Calculated properties

| Compound | Symmetry | System | Functional | Remark | Result |
|---|---|---|---|---|---|
| Ga₂CuPtCa | I4̄m2 | - | HSE06 | - | density of states within about 0.2 eV of the Fermi level 0.409 states/eV per atom |
| (110) AlZnY₂ surface | P4/mmm | 7.5 Å thick film | HSE12+SOC | - | density of states within about 0.2 eV of the Fermi level 0.531 states/eV per atom |
| Ti2NbB4 | Immm | (010) surface, 8.1 Å film | PBEsol | - | density of states within about 0.2 eV of the Fermi level 0.552 states/eV per atom |
| Ti₃Ge | Cmcm | - | LDA | - | density of states within about 0.2 eV of the Fermi level 0.907 states/eV per atom; shear modulus (Hill average) 59.89 GPa; Young's modulus (Hill average) 157.5 GPa; Poisson's ratio (Hill average) 0.315; longitudinal speed of sound in a polycrystal 6.103 km/s; transverse speed of sound in a polycrystal 3.171 km/s |
| Cu3Al | P3m1 | (11-20) surface, 5.3 Å film | r2SCAN+D4 | - | density of states within about 0.2 eV of the Fermi level 0.382 states/eV per atom |
| (100) InPd₂Tb₂ surface | P4/mbm | 3.8 Å thick film | PBEsol | - | density of states within about 0.2 eV of the Fermi level 3.628 states/eV per atom; spin polarisation near the Fermi level -82.94 %; largest spin moment on one atom 5.702 μB |
| InZr₃ | - | (0001) film, thickness ~10 Å, Sn replacing the outermost In atoms | HSE06 | - | density of states within about 0.2 eV of the Fermi level 0.999 states/eV per atom |
| Sc3CoZn2 | P4/mmm | - | r2SCAN | - | density of states within about 0.2 eV of the Fermi level 0.561 states/eV per atom; spin polarisation near the Fermi level 7.99 %; shear modulus (Hill average) 54.60 GPa; Young's modulus (Hill average) 135.3 GPa; elastic constant C11 147.6 GPa; elastic constant C12 49.95 GPa |
| (010) InTi₂Hf₃ surface | Cmmm | 19.8 Å thick film | SOGGA | - | density of states within about 0.2 eV of the Fermi level 1.512 states/eV per atom |
| (112̄0) Y₂PTe surface | R3̄m | 6.1 Å thick film | PBEsol | doubtful | density of states within about 0.2 eV of the Fermi level 0.438 states/eV per atom |
| (001) PuSb surface | Fm3̄m | 12.3 Å thick film | HSEsol | - | density of states within about 0.2 eV of the Fermi level 0.125 states/eV per atom; spin polarisation near the Fermi level 68.29 %; largest spin moment on one atom 4.880 μB |
| (001) Sn₄Au₂Ni surface | C2/m | 11.5 Å thick film | HSE06 | - | density of states within about 0.2 eV of the Fermi level 0.342 states/eV per atom |